{"formula": "tetragonal ZnSe", "sg": "#136", "xc": "AM05", "remark": "doubtful: it includes the strain energy of another functional's geometry", "E_f [eV/atom]": -0.63, "expt.": "ZnSe (cubic, F-43m): formation enthalpy = -168 kJ/mol"}
{"formula": "orthorhombic GeSi5(100) surface", "sg": "#31", "case": "H-capped slab of thickness 7.7 Å", "xc": "PBEsol", "surface energy γ relative to the bulk crystal and gas-phase H2 [J/m2]": 0.204}
{"formula": "monoclinic PbS(010) surface", "sg": "#11", "case": "6.0 Å slab", "xc": "WC", "CBM depth below vacuum [eV]": 3.99, "expt.": "PbS (Fm-3m): electron affinity = 4.6 eV (300 K)"}
{"formula": "orthorhombic Y3SbO7", "sg": "#63", "case": "Ge-on-Sb substitution, 1-in-4 replacement", "xc": "HSE06", "calculated largest Eg near the Fermi energy [eV]": 4.330, "calculated electronic gap between occupied and empty levels [eV]": 0.675, "net spin magnetisation per cell [μB]": 1, "max. atomic spin moment ms [μB]": 0.216}
{"formula": "tetragonal TaRh2Ni(100) surface", "sg": "#139", "case": "5.8 Å slab", "xc": "AM05", "N(E) within ~0.2 eV of EF [states/eV per atom]": 0.907}
{"formula": "rhombohedral YScO3(10-11) surface", "sg": "#148", "case": "4.5 Å slab", "xc": "MACE-MPA-0+D3(BJ) (machine-learned potential)", "specific surface energy [J/m2]": 1.66}
{"formula": "Hf4RhZn", "sg": "P4/mmm", "case": "Nb substituting for Hf (13-fold site), 1 in 16", "xc": "AM05", "remark": "doubtful: it includes the strain energy of another functional's geometry", "energy of substitution [eV]": 0.60}
{"formula": "CrMnAl2", "case": "(110)-oriented slab, ≈10 Å thick, Al → In substitution at the outermost Al sites", "xc": "PBEsol", "mean nearest-neighbor separation [angstrom]": 2.387, "separation of the outermost nuclei along the surface normal [angstrom]": 9.612, "minimum distance d_min from a substitution site to any atom in the rest of the slab [angstrom]": 2.648}